Computed values

compound  symmetry  case  method  result
W2MoSe4Te2  P3m1  +0.75% biaxial strain in the (0001) plane  HSE06+D3  CBM effective mass 0.39 mₑ
WNi7  P-6m2  +1.5% uniaxial strain along [1-100]  EAM (force field)  volume per atom 12 Å³/atom